Formula  System  Theory  Remark  Result
gas-phase reaction ZnMe(Me-amd) → Zn(Me-amd) + Me  Me-amd: N,N'-dimethylacetamidinato  a collision-limit estimate on ωB97M(2)//PBE0-D3(BJ)  not checked against measurements  log10 of an upper bound on the high-pressure rate constant in s⁻¹ (200 °C) -16.8; log10 of an upper bound on the high-pressure rate constant in s⁻¹ (300 °C) -10.7; log10 of an upper bound on the high-pressure rate constant in s⁻¹ (400 °C) -6.5
gas-phase reaction NbF4(NHMe) → NbF4 + NHMe  -  a collision-limit estimate on ωB97M-V//PBE0-D3(BJ)  not checked against measurements  log10 of an upper bound on the high-pressure rate constant in s⁻¹ (200 °C) -15.7; log10 of an upper bound on the high-pressure rate constant in s⁻¹ (300 °C) -9.6; log10 of an upper bound on the high-pressure rate constant in s⁻¹ (400 °C) -5.3
gas-phase reaction Si(NMe2)(OH)3 → Si(OH)3 + NMe2  -  a collision-limit estimate on PBE0-D3(BJ)  not checked against measurements  log10 of an upper bound on the high-pressure rate constant in s⁻¹ (200 °C) -24.7; log10 of an upper bound on the high-pressure rate constant in s⁻¹ (300 °C) -16.9; log10 of an upper bound on the high-pressure rate constant in s⁻¹ (400 °C) -11.5
the gas-phase reaction Ni(nacnac)2 → Ni(nacnac) + nacnac  nacnac: N,N'-dimethyl-2,4-pentanediiminato  a collision-limit estimate on PBE0-D3(BJ)  not checked against measurements  log10 of an upper bound on the high-pressure rate constant in s⁻¹ (200 °C) -18.5; log10 of an upper bound on the high-pressure rate constant in s⁻¹ (300 °C) -11.6; log10 of an upper bound on the high-pressure rate constant in s⁻¹ (400 °C) -6.8
gas-phase reaction Ta(CF3)F4 → Ta(CF3)F3 + F  -  a collision-limit estimate on ωB97M(2)//PBE0-D3(BJ)  not checked against measurements  log10 of an upper bound on the high-pressure rate constant in s⁻¹ (200 °C) -45.7; log10 of an upper bound on the high-pressure rate constant in s⁻¹ (300 °C) -34.6; log10 of an upper bound on the high-pressure rate constant in s⁻¹ (400 °C) -26.9
gas-phase reaction LaCp2(OtBu) → LaCp2 + OtBu  -  a collision-limit estimate on CCSD(T)//PBE0-D3(BJ)  not checked against measurements; a large T1 diagnostic  log10 of an upper bound on the high-pressure rate constant in s⁻¹ (200 °C) -36.5; log10 of an upper bound on the high-pressure rate constant in s⁻¹ (300 °C) -26.9; log10 of an upper bound on the high-pressure rate constant in s⁻¹ (400 °C) -20.3
the gas-phase reaction WOF4(AsH3) → WOF4 + AsH3  -  a collision-limit estimate on r2SCAN-D4//PBE0-D3(BJ)  not checked against measurements  log10 of an upper bound on the high-pressure rate constant in s⁻¹ (200 °C) 12.5
the gas-phase reaction TiCp(NH2)3 → TiCp(NH2)2 + NH2  -  a collision-limit estimate on CCSD(T)//PBE0-D3(BJ)  not checked against measurements  log10 of an upper bound on the high-pressure rate constant in s⁻¹ (200 °C) -16.2; log10 of an upper bound on the high-pressure rate constant in s⁻¹ (300 °C) -10.0; log10 of an upper bound on the high-pressure rate constant in s⁻¹ (400 °C) -5.7
gas-phase reaction GaCl2(OSiMe3) → GaCl2 + OSiMe3  -  a collision-limit estimate on ωB97M-V//PBE0-D3(BJ)  not checked against measurements  log10 of an upper bound on the high-pressure rate constant in s⁻¹ (200 °C) -27.5; log10 of an upper bound on the high-pressure rate constant in s⁻¹ (300 °C) -19.2; log10 of an upper bound on the high-pressure rate constant in s⁻¹ (400 °C) -13.4
gas-phase reaction W(NtBu)2(OEt)2 → W(NtBu)2(OEt) + OEt  -  a collision-limit estimate on ωB97M(2)//PBE0-D3(BJ)  not checked against measurements  log10 of an upper bound on the high-pressure rate constant in s⁻¹ (200 °C) -25.7; log10 of an upper bound on the high-pressure rate constant in s⁻¹ (300 °C) -17.4; log10 of an upper bound on the high-pressure rate constant in s⁻¹ (400 °C) -11.5
gas-phase reaction TePh2 → TePh + Ph  -  a collision-limit estimate on PBE0-D3(BJ)  not checked against measurements  log10 of an upper bound on the high-pressure rate constant in s⁻¹ (200 °C) -9.7; log10 of an upper bound on the high-pressure rate constant in s⁻¹ (300 °C) -4.7; log10 of an upper bound on the high-pressure rate constant in s⁻¹ (400 °C) -1.1
gas-phase reaction CoCp(CO)(PEt3) → CoCp(CO) + PEt3  -  a collision-limit estimate on r2SCAN-D4//PBE0-D3(BJ)  not checked against measurements  log10 of an upper bound on the high-pressure rate constant in s⁻¹ (200 °C) 0.3; log10 of an upper bound on the high-pressure rate constant in s⁻¹ (300 °C) 3.9; log10 of an upper bound on the high-pressure rate constant in s⁻¹ (400 °C) 6.4
gas-phase reaction NbCl5(py) → NbCl5 + pyridine  py: pyridine  a collision-limit estimate on r2SCAN-D4//PBE0-D3(BJ)  not checked against measurements  log10 of an upper bound on the high-pressure rate constant in s⁻¹ (200 °C) 7.2; log10 of an upper bound on the high-pressure rate constant in s⁻¹ (300 °C) 9.2; log10 of an upper bound on the high-pressure rate constant in s⁻¹ (400 °C) 10.6
the gas-phase reaction Mn(acac)2 → Mn(acac) + acac  acac: acetylacetonato  a collision-limit estimate on ωB97M-V//PBE0-D3(BJ)  not checked against measurements  log10 of an upper bound on the high-pressure rate constant in s⁻¹ (200 °C) -29.0; log10 of an upper bound on the high-pressure rate constant in s⁻¹ (300 °C) -20.3; log10 of an upper bound on the high-pressure rate constant in s⁻¹ (400 °C) -14.2
gas-phase reaction ZrCp2(OtBu)2 → ZrCp2(OtBu) + OtBu  -  a collision-limit estimate on ωB97M(2)//PBE0-D3(BJ)  not checked against measurements  log10 of an upper bound on the high-pressure rate constant in s⁻¹ (200 °C) -24.0; log10 of an upper bound on the high-pressure rate constant in s⁻¹ (300 °C) -16.2; log10 of an upper bound on the high-pressure rate constant in s⁻¹ (400 °C) -10.7
gas-phase reaction Ru(CO)4(thf) → Ru(CO)4 + THF  thf: tetrahydrofuran  a collision-limit estimate on PBE0-D3(BJ)  not checked against measurements  log10 of an upper bound on the high-pressure rate constant in s⁻¹ (200 °C) 12.0